DFT results

ordered PbZr0.5Ti0.5O3 (space group R3m); r²SCAN; elastic constant (C11): 240 GPa; elastic constant (C12): 111 GPa; elastic constant (C13): 70.8 GPa; elastic constant (C33): 200 GPa; elastic constant (C44): 16.9 GPa; elastic constant (C14): 21.8 GPa
La4P2Te (space group R-3m); r2SCAN+rVV10; reflectance (450 nm): 28 %; reflectance (550 nm): 24 %; reflectance (633 nm): 24 %; reflectance (650 nm): 25 %
C3H10CdNO7P (space group Cc); r2SCAN+rVV10; hole mass (normal to the bc plane): 3.9 m_e; hole mass (along b): 18 m_e; hole mass (along c): 38 m_e
As2Se3 (space group P-1); r2SCAN+rVV10; energy above hull: 21 meV/atom; cohesive energy: 2.96 eV/atom; density: 4.63 g/cm³; vs experimental value: As2Se3 (amorphous, glass): density 4.64 g/cm³; As2Se3 (phase not stated): cohesive energy 2.93 eV per atom (heats of formation)
Bi6O18RuTi3 (space group P1); r²SCAN; magnetic moment: 0.1 μB per atom
BaNi2O7Sn2 (space group I4/mmm); r2SCAN+U; electron effective mass: 0.31 electron masses
Cs3LuO8V2 (space group P21/m); r²SCAN; formation energy: -2.8 eV per atom
CaGa4Sr2 (space group Immm); r²SCAN; plasma frequency: 2.73 eV; rms Fermi velocity: 3.70 ×10⁵ m/s; resistivity times mean free path: 26.3 ×10⁻¹⁶ Ω m²; lowest plasma frequency: 1.83 eV; highest plasma frequency: 3.24 eV; resistivity times mean free path along best axis: 21.0 ×10⁻¹⁶ Ω m²
CaCrF6K (space group P-31c); HSE06; calculated least direct gap: 6.07 eV
GaHfMgZn (space group Pmmm); r²SCAN; resistivity times mean free path along worst axis: 19.6 ×10⁻¹⁶ Ω m²
POCl2F (space group P21/c); r2SCAN+rVV10; bulk over shear modulus: 1.77; longitudinal sound speed: 2.89 km/s; transverse sound speed: 1.64 km/s; mean sound speed: 1.82 km/s; Debye temperature: 198 K; minimum lattice thermal conductivity: 0.46 W/(m K)
Ba3Ag3In (space group Cmcm); r²SCAN; permittivity at 633 nm (ε1): -8.9; permittivity at 633 nm (ε2): 14
K2LiS4Sb (space group I-42m); r2SCAN+rVV10; electron density of states mass: 1.7 m_e; effective density of conduction states at 300 K: 5.7e+19 per cm³; distance to the next conduction band: 1.71 eV; hole mass: 2.1 m_e; hole density of states mass: 7.0 m_e; effective density of valence states at 300 K: 4.6e+20 per cm³
KCuUSe3 (space group Cmcm); r2SCAN+rVV10; magnetisation: 0.15 T
IrNi2Ta2 (space group P4/mbm); r²SCAN; mean Bader basin volume (Ta): 12.5 Å³; mean Bader basin volume (Ni): 12.5 Å³; mean Bader basin volume (Ir): 19.8 Å³
Sb4O5Br2 (space group P21/c); r²SCAN; elastic constant (C11): 37.1 GPa; elastic constant (C12): 19.5 GPa; elastic constant (C13): 23.2 GPa; elastic constant (C22): 67.0 GPa; elastic constant (C23): 22.9 GPa; elastic constant (C33): 77.8 GPa
GaPdScY (space group Amm2); r²SCAN; mean Bader charge (Y): 1.62 e; mean Bader charge (Sc): 1.50 e; mean Bader charge (Pd): -1.75 e; mean Bader charge (Ga): -1.37 e
Tl2BaTiS4 (space group Pmn21); r2SCAN+rVV10; energy above hull: 91 meV/atom; cohesive energy: 4.33 eV/atom; density: 4.90 g/cm³; formation energy with spin-orbit coupling: -1.279 eV/atom
Fe2NiPt (space group P4/mmm); HSE06; calculated band gap: 0.0 eV
dizirconium silicide (space group I4/mcm); r²SCAN; field gradient Vzz (Zr): 4.56 ×10²¹ V/m²; field gradient's asymmetry (Zr): 0.05; quadrupole coupling size (Zr): 19.4 MHz; highest NQR line (Zr): 5.82 MHz; field gradient Vzz (Si): 4.74 ×10²¹ V/m²; field gradient's asymmetry (Si): 0.00
Hg2Sn3S8 (space group C2/m); r2SCAN+rVV10; calculated band gap: 1.0 eV
MgInAlF6 (space group P312); r²SCAN; gap slope with pressure: -69.2 meV/GPa; calculated gap slope with log volume: 2.90 eV; calculated least direct gap slope with log volume: 2.65 eV; hydrostatic bulk modulus: 41.9 GPa
ordered Ta0.5Nb0.5 (space group P21/m); r²SCAN; elastic constant (C44): 45.5 GPa; elastic constant (C55): 55.0 GPa; elastic constant (C66): 51.4 GPa; elastic constant (C15): -0.4 GPa; elastic constant (C25): 5.6 GPa; elastic constant (C35): -6.4 GPa
Au3Ba2Sb4Sn (space group P-4m2); r2SCAN+rVV10; mean Bader basin volume (Ba): 27.9 Å³; mean Bader basin volume (Au): 27.0 Å³; mean Bader basin volume (Sn): 27.0 Å³; mean Bader basin volume (Sb): 28.6 Å³
AsCeO3 (space group P21/m); r2SCAN+U; formation energy: -2.7 eV per atom
HgH2F3 (space group P21/m); r2SCAN+rVV10; interband ε2 (0.5 eV): 0.01; interband ε2 (0.75 eV): 0.01; interband ε2 (1 eV): 0.01; interband ε2 (1.25 eV): 0.01; interband ε2 (1.5 eV): 0.01; interband ε2 (2 eV): 0.02
AuFe3Pd12 (space group P4/mmm); r²SCAN; states at the Fermi level per eV per atom of its element (Fe 3d): 0.36; states at the Fermi level per eV per atom of its element (Pd 4d): 0.63; states at the Fermi level per eV per atom of its element (Au 5d): 0.21
Sr3Ca4Sn3N2 (space group Cmmm); r²SCAN; permittivity at 633 nm (ε1): 7.9; permittivity at 633 nm (ε2): 9.4
C3H6CdO6 (space group C2/c); r2SCAN+rVV10; formation energy: -1.0 eV per atom
iridium (space group R-3m); r²SCAN; mean Bader basin volume (Ir): 14.8 Å³
C5MgSc8 (space group C2/m); r²SCAN; elastic constant (C11): 180 GPa; elastic constant (C12): 57.7 GPa; elastic constant (C13): 35.2 GPa; elastic constant (C22): 212 GPa; elastic constant (C23): 31.3 GPa; elastic constant (C33): 179 GPa
IrZnZr2 (space group Amm2); r²SCAN; unscreened plasma energy of free electrons: 2.89 eV; least unscreened plasma energy over polarisations: 1.84 eV; lowest plasmon: 15.10 eV; plasmonic quality −ε1/ε2 at 633 nm: 0.16; sunlight absorbed by an opaque piece: 40 %; daylight through a 10 nm film: 24 %